Relaxed structures from a DFT study of an O vacancy near the interface of SiO2 on the polar faces of GaN

They can include metastable forms and reference structures, such as a clean host or a free molecule. Learned potentials proposed many of the starting structures, and made any amorphous part.

A reaction's end (Ga79H7N75O72Si33, charge +1), relaxed in r2SCAN:
266
Lattice="11.4786 0 0 -0.4415 11.4701 0 0.483 -0.349 25.1699" pbc="T T T"
N 2.3 8.87 0.436
N 8.462 7.224 0.514
N 4.598 11.138 0.595
N 9.385 4.204 0.699
N 6.254 4.906 0.742
N 3.227 5.757 0.715
N 0.119 6.5 0.72
N 5.416 8.039 0.68
N 1.89 0.483 0.85
N 1.014 3.491 0.848
N 10.712 9.586 0.826
N 7.726 10.379 0.839
N 10.319 1.209 0.904
N 7.203 1.948 0.892
N 4.117 2.747 0.965
Ga 4.077 9.373 1.21
Ga 3.724 0.907 1.343
Ga 8.02 5.454 1.268
Ga 1.883 7.082 1.263
Ga 10.257 7.758 1.253
Ga 7.203 8.574 1.323
Ga 1.029 10.113 1.322
Ga 6.762 0.137 1.379
Ga 8.982 2.452 1.434
Ga 2.768 4.02 1.433
Ga 11.125 4.759 1.363
Ga 5.004 6.228 1.365
Ga 0.567 1.727 1.5
Ga 5.888 3.21 1.521
Ga 9.458 10.912 1.493
N 1.905 7.071 3.245
N 10.258 7.8 3.244
N 4.1 9.341 3.213
N 6.763 0.144 3.342
N 3.687 0.914 3.328
N 11.153 4.746 3.323
N 8.069 5.518 3.258
N 4.997 6.28 3.308
N 7.2 8.56 3.277
N 1.028 10.094 3.283
N 0.59 1.702 3.422
N 8.962 2.459 3.388
N 5.881 3.214 3.436
N 2.774 4.002 3.368
N 9.426 10.87 3.417
Ga 3.226 5.798 3.936
Ga 0.128 6.547 3.896
Ga 8.515 7.283 3.933
Ga 5.424 8.074 3.913
Ga 2.358 8.839 3.92
Ga 10.748 9.564 3.944
Ga 4.555 11.102 3.949
Ga 1.921 0.402 3.958
Ga 10.296 1.192 4.024
Ga 7.203 1.922 4.007
Ga 4.096 2.704 3.989
Ga 1.008 3.498 3.994
Ga 9.382 4.26 3.962
Ga 6.326 5.021 3.975
Ga 7.646 10.338 3.968
N 1.909 0.406 5.919
N 7.195 1.935 5.948
N 4.099 2.718 5.943
N 1.012 3.486 5.933
N 9.382 4.259 5.918
N 6.321 5.024 5.927
N 3.246 5.791 5.884
N 0.14 6.547 5.872
N 8.52 7.295 5.902
N 5.443 8.072 5.89
N 2.366 8.85 5.886
N 10.758 9.58 5.902
N 7.654 10.343 5.928
N 4.564 11.111 5.918
N 10.301 1.183 5.977
Ga 3.673 0.918 6.532
Ga 8.958 2.467 6.548
Ga 5.881 3.236 6.547
Ga 2.776 4.022 6.53
Ga 11.157 4.76 6.516
Ga 1.92 7.06 6.492
Ga 10.284 7.813 6.53
Ga 6.776 0.148 6.561
Ga 0.605 1.695 6.56
Ga 8.07 5.528 6.589
Ga 5.001 6.295 6.559
Ga 7.205 8.568 6.565
Ga 4.129 9.331 6.557
Ga 1.03 10.1 6.554
Ga 9.429 10.841 6.553
N 1.946 7.066 8.426
N 6.792 0.153 8.522
N 3.673 0.929 8.488
N 0.623 1.697 8.537
N 8.95 2.458 8.489
N 5.878 3.244 8.503
N 2.758 4.044 8.473
N 11.15 4.748 8.464
N 5.013 6.294 8.53
N 10.281 7.82 8.491
N 7.221 8.574 8.538
N 4.149 9.332 8.538
N 1.036 10.11 8.536
N 9.455 10.832 8.516
N 8.059 5.521 8.563
Ga 4.079 2.755 9.04
Ga 0.176 6.547 8.995
Ga 10.287 1.181 9.051
Ga 7.187 1.955 9.139
Ga 1.013 3.519 9.118
Ga 9.394 4.228 9.136
Ga 2.357 8.817 9.119
Ga 4.572 11.151 9.098
Ga 1.944 0.409 9.167
Ga 6.287 5.005 9.227
Ga 3.24 5.805 9.164
Ga 8.534 7.3 9.192
Ga 5.484 8.046 9.195
Ga 10.771 9.562 9.203
Ga 7.691 10.355 9.18
N 4.017 2.795 10.93
N 0.244 6.544 10.868
N 10.297 1.184 10.967
N 7.152 1.953 11.1
N 0.962 3.519 11.138
N 9.383 4.197 11.086
N 3.25 5.814 11.098
N 2.393 8.835 11.072
N 7.754 10.381 11.133
N 4.552 11.179 11.073
N 8.534 7.282 11.178
N 5.504 8.073 11.229
N 10.834 9.495 11.245
N 1.964 0.44 11.256
N 6.236 4.978 11.251
Ga 0.547 1.695 11.473
Ga 4.153 9.373 11.456
Ga 11.124 4.869 11.596
Ga 6.805 0.159 11.727
Ga 3.78 1.074 11.694
Ga 8.95 2.407 11.713
Ga 5.753 3.138 11.696
Ga 10.37 7.617 11.659
Ga 9.548 10.882 11.742
Ga 2.764 4.047 11.769
Ga 8.042 5.46 11.761
Ga 1.911 7.041 11.764
Ga 7.291 8.626 11.887
Ga 1.127 10.076 11.873
Ga 4.938 6.297 11.951
O 10.659 6.022 13.075
O 4.873 2.013 13.188
H 2.747 3.965 13.294
H 1.687 7.071 13.283
O 10.707 -0.046 13.366
O 8.851 1.863 13.441
O 6.027 11.125 13.425
O 8.182 5.311 13.552
O 1.812 9.985 13.613
O 7.432 8.902 13.7
O 4.776 6.401 13.788
Si 9.61 5.545 14.24
Si 9.688 0.797 14.323
Si 6.964 10.271 14.423
Si 4.915 2.394 14.78
O 6.058 3.549 14.898
O 10.1 4.178 14.933
O 3.21 8.101 15.028
Si 2.333 9.417 14.989
O 8.217 11.166 14.962
Si 3.95 6.628 15.149
H 3.5 10.549 15.211
O 3.48 2.898 15.309
O 2.795 5.479 15.321
O 9.634 6.769 15.303
O 10.54 1.609 15.448
O 5.29 1.088 15.685
O 0.95 3.463 15.652
O 5.924 10.056 15.699
Si 10.859 3.135 15.904
Si 2.452 4.002 15.916
O 7.384 5.748 16.051
Si 4.728 11.023 16.108
Si 6.778 4.23 16.192
O 1.431 9.622 16.266
Si 8.518 6.872 16.456
O 4.806 6.716 16.552
O 7.882 3.187 16.727
O 8.143 8.447 16.663
O 10.419 9.865 16.86
O 5.611 4.366 17.315
O 10.341 3.291 17.451
O 2.601 4.074 17.499
Si 0.406 9.609 17.528
Si 8.941 9.597 17.5
O 4.153 10.771 17.564
O 7.977 10.881 17.709
Si 5.271 5.857 17.88
O 9.118 6.42 17.887
Si 8.826 3.128 18.057
O 0.508 8.177 18.284
O 0.853 10.814 18.523
O 6.602 6.351 18.704
O 8.594 1.741 18.839
Si 2.707 4.836 18.906
O 4.045 5.76 18.919
Si 7.961 0.269 19.024
O 9.337 9.157 19.014
Si 4.826 -0.176 19.109
O 8.364 4.295 19.092
O 1.428 5.797 19.139
Si 8.142 5.904 19.081
O 6.363 0.296 19.156
O 3.921 1.146 19.309
Si 0.972 7.286 19.574
O 2.816 3.637 19.961
Si 1.137 -0.158 20.078
O 3.999 10.032 20.054
O 2.262 8.012 20.22
O 1.593 1.373 20.336
Si 3.063 2.093 20.329
Si 9.384 10.061 20.37
O 8.079 11.011 20.361
O 8.603 6.56 20.473
O 10.632 11.082 20.471
O 11.221 7.12 20.631
Si 2.829 9.338 20.957
O 1.616 10.405 21.037
Si 9.766 7.327 21.305
O 9.46 8.91 21.479
O 3.932 2.206 21.679
O 5.346 0.058 22.318
O 3.224 8.911 22.47
Si 4.829 1.493 22.808
O 9.671 6.742 22.834
O 5.73 8.973 23.388
O 4.923 4.479 23.502
O 11.074 4.589 23.536
O 1.102 7.661 23.518
O 9.779 2.235 23.616
O 6.051 2.252 23.563
O 8.371 4.424 23.629
O 2.332 5.062 23.555
O 1.127 1.201 23.724
O 6.98 6.574 23.65
O 7.795 -0.239 23.789
O 4.285 6.922 23.798
O 8.329 8.643 23.83
Si 2.277 8.707 23.794
Ga 5.606 10.714 23.764
O 9.919 10.662 23.812
Ga 0.763 5.905 23.93
Si 8.534 7.057 23.946
O 1.648 10.215 23.867
O 3.706 1.043 23.956
Si 9.798 3.775 24.043
Ga 6.61 4.02 23.962
Ga 10.861 0.904 24.1
Si 3.783 5.396 24.086
Si 5.743 7.575 24.078
Si 8.453 10.18 24.237
Si 2.314 0.292 24.261
H 7.66 1.569 25.035
H 1.505 3.089 24.994
H 11.14 9.358 24.979
H 4.681 2.426 25.12

A reaction's end (Ga79H7N75O72Si33, charge +1), relaxed in r2SCAN:
266
Lattice="11.4786 0 0 -0.4415 11.4701 0 0.483 -0.349 25.1699" pbc="T T T"
N 2.305 8.874 0.43
N 8.47 7.227 0.51
N 4.605 11.141 0.598
N 9.39 4.207 0.701
N 6.26 4.908 0.74
N 3.232 5.76 0.715
N 0.125 6.503 0.722
N 5.423 8.041 0.68
N 1.898 0.487 0.844
N 10.719 9.591 0.826
N 7.733 10.381 0.837
N 10.325 1.212 0.905
N 7.208 1.95 0.893
N 1.019 3.494 0.85
N 4.123 2.75 0.964
Ga 4.082 9.374 1.208
Ga 3.73 0.91 1.345
Ga 8.025 5.458 1.267
Ga 1.888 7.087 1.262
Ga 10.263 7.762 1.254
Ga 7.21 8.575 1.323
Ga 1.037 10.117 1.32
Ga 6.77 0.139 1.382
Ga 8.988 2.456 1.437
Ga 2.773 4.023 1.434
Ga 11.13 4.762 1.365
Ga 5.009 6.23 1.365
Ga 0.573 1.729 1.5
Ga 5.894 3.213 1.521
Ga 9.463 10.915 1.494
N 1.91 7.076 3.244
N 10.263 7.805 3.245
N 4.105 9.345 3.212
N 6.769 0.147 3.344
N 3.692 0.918 3.328
N 11.158 4.75 3.325
N 8.074 5.523 3.259
N 5.003 6.285 3.308
N 7.205 8.565 3.278
N 1.033 10.099 3.282
N 0.595 1.706 3.422
N 8.967 2.463 3.391
N 5.887 3.218 3.436
N 2.78 4.006 3.369
N 9.431 10.874 3.419
Ga 3.231 5.803 3.936
Ga 0.132 6.553 3.897
Ga 8.52 7.288 3.937
Ga 5.429 8.078 3.914
Ga 2.363 8.844 3.921
Ga 10.753 9.569 3.946
Ga 1.926 0.407 3.961
Ga 10.301 1.196 4.027
Ga 7.208 1.926 4.01
Ga 4.101 2.708 3.991
Ga 1.013 3.502 3.995
Ga 9.386 4.264 3.964
Ga 6.33 5.026 3.977
Ga 7.651 10.342 3.973
Ga 4.56 11.106 3.95
N 1.913 0.412 5.921
N 4.103 2.723 5.945
N 1.016 3.492 5.934
N 9.386 4.264 5.921
N 6.324 5.03 5.93
N 3.25 5.798 5.885
N 0.143 6.554 5.874
N 8.524 7.303 5.908
N 5.448 8.079 5.892
N 2.369 8.856 5.886
N 10.762 9.587 5.904
N 7.66 10.348 5.935
N 4.569 11.116 5.919
N 10.305 1.187 5.981
N 7.199 1.94 5.952
Ga 3.677 0.922 6.535
Ga 5.885 3.242 6.549
Ga 2.78 4.029 6.53
Ga 11.161 4.767 6.516
Ga 1.924 7.066 6.495
Ga 10.29 7.821 6.536
Ga 6.778 0.152 6.567
Ga 0.61 1.7 6.564
Ga 8.962 2.472 6.552
Ga 8.074 5.534 6.591
Ga 5.004 6.303 6.562
Ga 7.207 8.574 6.572
Ga 4.133 9.337 6.56
Ga 1.034 10.105 6.557
Ga 9.435 10.846 6.562
N 1.948 7.073 8.428
N 6.794 0.158 8.529
N 3.677 0.933 8.489
N 0.626 1.704 8.542
N 8.953 2.462 8.495
N 5.88 3.25 8.505
N 2.762 4.053 8.473
N 11.152 4.756 8.464
N 5.015 6.305 8.535
N 10.287 7.832 8.498
N 7.22 8.583 8.549
N 4.15 9.339 8.537
N 1.04 10.117 8.537
N 9.461 10.836 8.529
N 8.062 5.529 8.565
Ga 4.079 2.76 9.04
Ga 0.18 6.555 9
Ga 10.292 1.187 9.059
Ga 7.188 1.961 9.141
Ga 1.017 3.53 9.116
Ga 9.397 4.235 9.136
Ga 2.359 8.824 9.126
Ga 4.571 11.152 9.108
Ga 1.948 0.414 9.173
Ga 6.287 5.013 9.225
Ga 3.242 5.814 9.168
Ga 8.539 7.308 9.192
Ga 5.478 8.059 9.208
Ga 10.786 9.57 9.222
Ga 7.695 10.364 9.188
N 4.013 2.8 10.927
N 0.244 6.55 10.874
N 10.303 1.191 10.979
N 7.15 1.958 11.107
N 0.962 3.533 11.135
N 9.384 4.202 11.087
N 3.251 5.824 11.103
N 2.39 8.838 11.07
N 7.756 10.393 11.149
N 4.55 11.181 11.081
N 6.235 4.986 11.246
N 8.542 7.291 11.179
N 5.498 8.089 11.249
N 1.965 0.451 11.25
N 10.86 9.508 11.277
Ga 0.558 1.709 11.46
Ga 4.132 9.384 11.507
Ga 11.123 4.878 11.598
Ga 6.79 0.165 11.724
Ga 3.774 1.078 11.709
Ga 8.95 2.414 11.713
Ga 5.746 3.147 11.69
Ga 10.38 7.631 11.67
Ga 2.766 4.057 11.768
Ga 8.04 5.465 11.751
Ga 1.911 7.052 11.774
Ga 9.565 10.888 11.751
Ga 7.293 8.626 11.869
Ga 1.176 10.094 11.936
Ga 4.939 6.303 11.96
O 10.649 6.03 13.082
O 4.857 2.003 13.171
H 2.742 3.978 13.292
H 1.684 7.094 13.292
O 10.697 -0.053 13.392
O 8.852 1.872 13.445
O 6.008 11.126 13.445
O 8.164 5.317 13.543
O 2.11 10.123 13.571
O 7.466 8.92 13.696
O 4.807 6.381 13.8
Si 9.588 5.561 14.236
Si 9.698 0.822 14.331
Si 7.014 10.304 14.368
Si 4.872 2.334 14.774
O 6.053 3.45 14.926
O 10.065 4.204 14.955
O 3.257 8.129 14.996
Si 2.592 9.61 15.032
O 8.207 11.198 14.984
Si 3.959 6.664 15.143
O 3.456 2.902 15.291
O 2.817 5.502 15.338
O 9.582 6.8 15.289
O 10.544 1.635 15.453
O 5.144 0.965 15.615
O 0.937 3.513 15.627
O 5.9 10.027 15.684
Si 10.857 3.167 15.906
Si 2.45 4.022 15.902
O 7.364 5.71 16.042
Si 4.351 10.902 15.982
O 1.413 9.623 16.144
Si 6.757 4.186 16.196
Si 8.475 6.849 16.449
H 6.225 9.434 16.388
O 4.837 6.751 16.553
O 7.874 3.169 16.749
O 8.057 8.435 16.681
O 10.407 9.8 16.829
O 5.584 4.359 17.305
Si 0.442 9.58 17.433
O 10.345 3.306 17.456
O 2.589 4.059 17.487
Si 8.951 9.562 17.504
O 4.211 10.686 17.565
O 7.962 10.834 17.703
Si 5.265 5.854 17.87
O 9.099 6.417 17.874
Si 8.835 3.118 18.064
O 0.546 8.159 18.226
O 0.862 10.788 18.45
O 6.6 6.334 18.702
O 8.625 1.715 18.824
Si 2.703 4.821 18.892
O 4.033 5.761 18.898
Si 7.971 0.253 19.017
O 9.337 9.118 19.011
Si 4.849 -0.204 19.086
O 8.371 4.284 19.101
O 1.422 5.777 19.132
Si 8.142 5.893 19.083
O 6.379 0.29 19.164
O 3.937 1.119 19.26
Si 0.983 7.282 19.535
O 2.838 3.617 19.938
Si 1.155 -0.183 20.005
O 4.028 10.019 20.056
O 2.278 7.996 20.187
O 1.608 1.349 20.268
Si 3.079 2.066 20.285
O 8.098 10.993 20.348
Si 9.403 10.046 20.355
O 10.649 11.065 20.408
O 8.611 6.56 20.465
O 11.227 7.132 20.594
Si 2.839 9.321 20.932
O 1.623 10.386 20.981
Si 9.781 7.325 21.294
O 9.481 8.909 21.476
O 3.941 2.17 21.642
O 5.347 0.045 22.325
O 3.216 8.894 22.45
Si 4.835 1.488 22.792
O 9.681 6.742 22.823
O 5.734 8.974 23.39
O 6.06 2.253 23.537
O 4.924 4.475 23.504
O 11.079 4.592 23.538
O 1.096 7.67 23.521
O 9.784 2.237 23.617
O 8.376 4.426 23.628
O 2.336 5.071 23.553
O 6.989 6.577 23.646
O 1.131 1.208 23.723
O 7.803 -0.238 23.788
O 4.295 6.921 23.797
O 8.341 8.646 23.823
Si 2.278 8.711 23.782
Ga 5.614 10.715 23.772
O 9.927 10.666 23.81
O 3.708 1.063 23.947
Ga 0.766 5.91 23.933
Si 8.545 7.059 23.939
O 1.666 10.225 23.851
Si 9.803 3.778 24.045
Ga 6.614 4.017 23.957
Ga 10.867 0.907 24.102
Si 3.788 5.398 24.087
Si 5.751 7.576 24.078
Si 8.462 10.182 24.235
Si 2.324 0.301 24.255
H 7.668 1.57 25.036
H 1.509 3.093 24.996
H 11.145 9.361 24.978
H 4.68 2.427 25.118

A reaction's end (Ga79H7N75O72Si33, charge +1), relaxed in HSE06:
266
Lattice="11.4786 0 0 -0.4415 11.4701 0 0.483 -0.349 25.1699" pbc="T T T"
N 2.308 8.873 0.45
N 8.468 7.231 0.519
N 4.604 11.142 0.61
N 9.392 4.209 0.709
N 3.235 5.759 0.722
N 0.128 6.503 0.733
N 5.422 8.043 0.694
N 6.259 4.908 0.75
N 10.719 9.591 0.836
N 1.899 0.484 0.861
N 10.324 1.214 0.915
N 7.208 1.952 0.904
N 1.021 3.494 0.86
N 7.731 10.381 0.854
N 4.123 2.748 0.974
Ga 4.084 9.377 1.219
Ga 8.024 5.458 1.269
Ga 1.891 7.085 1.27
Ga 10.265 7.762 1.259
Ga 7.209 8.575 1.33
Ga 1.036 10.115 1.328
Ga 6.768 0.141 1.389
Ga 3.731 0.91 1.356
Ga 8.988 2.458 1.441
Ga 2.775 4.021 1.439
Ga 11.132 4.762 1.372
Ga 5.01 6.231 1.371
Ga 0.573 1.73 1.505
Ga 5.893 3.213 1.528
Ga 9.465 10.916 1.499
N 10.264 7.804 3.249
N 4.106 9.345 3.22
N 3.693 0.917 3.337
N 11.159 4.75 3.33
N 8.074 5.522 3.26
N 5.003 6.284 3.312
N 1.912 7.074 3.25
N 7.205 8.563 3.283
N 1.034 10.097 3.289
N 6.768 0.148 3.35
N 0.595 1.705 3.426
N 8.967 2.463 3.394
N 5.887 3.218 3.441
N 2.78 4.006 3.373
N 9.432 10.873 3.422
Ga 3.232 5.801 3.938
Ga 0.134 6.551 3.898
Ga 8.521 7.287 3.935
Ga 5.43 8.077 3.916
Ga 2.364 8.842 3.924
Ga 10.753 9.568 3.946
Ga 1.925 0.406 3.961
Ga 10.302 1.196 4.026
Ga 7.208 1.927 4.009
Ga 4.102 2.708 3.992
Ga 1.014 3.501 3.996
Ga 9.387 4.265 3.964
Ga 6.332 5.025 3.976
Ga 7.652 10.341 3.97
Ga 4.561 11.105 3.953
N 1.913 0.41 5.92
N 7.201 1.94 5.949
N 4.104 2.722 5.944
N 1.017 3.49 5.934
N 9.387 4.264 5.919
N 6.326 5.028 5.926
N 3.25 5.796 5.885
N 0.144 6.552 5.873
N 8.525 7.299 5.902
N 5.448 8.076 5.891
N 2.37 8.853 5.888
N 10.762 9.584 5.902
N 7.659 10.346 5.928
N 4.569 11.114 5.92
N 10.306 1.186 5.977
Ga 3.677 0.922 6.528
Ga 8.963 2.472 6.545
Ga 5.886 3.241 6.544
Ga 2.78 4.026 6.526
Ga 11.161 4.765 6.512
Ga 1.924 7.064 6.49
Ga 10.288 7.817 6.529
Ga 9.434 10.845 6.549
Ga 6.781 0.152 6.557
Ga 0.609 1.699 6.559
Ga 8.075 5.532 6.587
Ga 5.006 6.299 6.556
Ga 7.209 8.571 6.561
Ga 4.134 9.334 6.556
Ga 1.034 10.103 6.551
N 1.947 7.07 8.424
N 6.796 0.158 8.515
N 3.676 0.933 8.482
N 0.628 1.701 8.537
N 8.954 2.462 8.485
N 5.882 3.249 8.498
N 2.762 4.049 8.468
N 11.152 4.753 8.459
N 5.017 6.297 8.525
N 10.284 7.825 8.488
N 7.224 8.578 8.532
N 4.152 9.336 8.537
N 1.038 10.114 8.531
N 9.458 10.836 8.511
N 8.062 5.526 8.559
Ga 10.29 1.184 9.045
Ga 4.082 2.76 9.029
Ga 0.177 6.551 8.99
Ga 7.191 1.959 9.129
Ga 1.016 3.527 9.108
Ga 9.397 4.233 9.129
Ga 2.357 8.821 9.112
Ga 4.576 11.157 9.088
Ga 1.949 0.411 9.159
Ga 6.29 5.009 9.221
Ga 3.243 5.809 9.155
Ga 8.536 7.304 9.186
Ga 5.488 8.048 9.187
Ga 10.774 9.567 9.197
Ga 7.694 10.359 9.169
N 4.02 2.798 10.918
N 0.24 6.548 10.863
N 10.305 1.187 10.961
N 7.153 1.958 11.088
N 0.961 3.527 11.124
N 9.384 4.2 11.077
N 3.252 5.819 11.089
N 2.395 8.843 11.065
N 7.756 10.386 11.12
N 4.553 11.183 11.06
N 1.968 0.444 11.249
N 6.237 4.983 11.244
N 8.535 7.288 11.172
N 5.504 8.076 11.218
N 10.836 9.5 11.235
Ga 0.556 1.704 11.443
Ga 4.156 9.378 11.429
Ga 11.122 4.874 11.588
Ga 10.369 7.625 11.645
Ga 6.806 0.163 11.71
Ga 3.783 1.08 11.68
Ga 8.953 2.409 11.699
Ga 5.754 3.143 11.68
Ga 1.912 7.047 11.749
Ga 9.549 10.886 11.731
Ga 2.764 4.051 11.75
Ga 8.046 5.464 11.753
Ga 4.938 6.301 11.943
Ga 7.289 8.635 11.875
Ga 1.127 10.079 11.869
O 10.653 6.021 13.069
O 4.86 2.028 13.177
H 2.741 3.963 13.28
H 1.68 7.075 13.272
O 10.683 -0.062 13.363
O 8.859 1.866 13.424
O 6.022 11.141 13.406
O 8.187 5.307 13.542
O 1.797 9.969 13.616
O 7.417 8.923 13.684
O 4.754 6.405 13.781
Si 9.609 5.541 14.235
Si 9.677 0.796 14.312
Si 6.949 10.288 14.407
Si 4.894 2.391 14.771
O 6.044 3.533 14.911
O 10.1 4.18 14.933
O 3.192 8.089 15.033
Si 2.311 9.399 14.989
O 8.195 11.182 14.954
Si 3.934 6.619 15.143
H 3.473 10.536 15.216
O 3.462 2.901 15.299
O 2.778 5.472 15.309
O 9.618 6.758 15.304
O 10.533 1.607 15.432
O 5.243 1.074 15.665
O 0.938 3.454 15.655
O 5.905 10.064 15.675
Si 10.848 3.128 15.9
Si 2.436 4 15.91
O 7.369 5.734 16.049
Si 4.705 11.015 16.1
Si 6.764 4.218 16.198
O 1.414 9.603 16.265
O 4.789 6.695 16.547
Si 8.504 6.853 16.457
O 7.87 3.183 16.733
O 8.135 8.426 16.676
O 10.41 9.834 16.859
O 5.602 4.355 17.32
O 10.327 3.271 17.445
O 2.587 4.084 17.49
Si 0.394 9.586 17.529
Si 8.936 9.576 17.504
O 4.154 10.764 17.562
O 7.979 10.863 17.711
Si 5.26 5.846 17.877
O 9.101 6.394 17.884
Si 8.816 3.115 18.057
O 0.51 8.158 18.287
O 0.833 10.795 18.518
O 6.592 6.333 18.704
O 8.579 1.727 18.833
Si 2.702 4.824 18.904
O 4.037 5.749 18.917
Si 7.96 0.253 19.021
O 9.339 9.149 19.016
Si 4.829 -0.197 19.109
O 8.359 4.277 19.097
Si 8.13 5.885 19.08
O 6.365 0.265 19.159
O 1.424 5.78 19.157
O 3.932 1.126 19.315
Si 0.965 7.27 19.58
O 2.82 3.614 19.943
Si 1.135 -0.174 20.071
O 3.995 10.013 20.051
O 2.253 7.995 20.225
O 1.599 1.353 20.323
Si 3.066 2.075 20.323
Si 9.384 10.053 20.369
O 8.086 11.006 20.358
O 8.596 6.546 20.466
O 10.634 11.067 20.476
O 11.21 7.11 20.631
Si 2.824 9.321 20.954
O 1.615 10.389 21.023
Si 9.753 7.317 21.3
O 9.449 8.899 21.473
O 3.925 2.196 21.678
O 5.353 0.069 22.339
O 3.219 8.901 22.467
Si 4.825 1.5 22.813
O 9.653 6.745 22.83
O 5.726 8.981 23.411
O 4.941 4.515 23.498
O 1.115 7.663 23.543
O 9.799 2.249 23.626
O 6.035 2.272 23.566
O 8.376 4.428 23.647
O 11.073 4.609 23.551
O 2.346 5.068 23.567
O 1.132 1.193 23.746
O 6.981 6.585 23.664
O 7.798 -0.235 23.816
O 4.283 6.94 23.822
Si 2.292 8.705 23.805
O 8.327 8.651 23.842
Ga 5.612 10.722 23.78
O 9.917 10.668 23.836
Ga 0.778 5.907 23.944
O 1.675 10.216 23.879
O 3.708 1.051 23.964
Ga 6.614 4.03 23.967
Si 8.533 7.066 23.953
Ga 10.865 0.908 24.11
Si 9.805 3.786 24.055
Si 3.793 5.409 24.096
Si 5.746 7.584 24.095
Si 2.325 0.292 24.275
Si 8.455 10.184 24.257
H 1.511 3.089 25.008
H 11.146 9.363 24.991
H 7.666 1.569 25.05
H 4.688 2.417 25.13
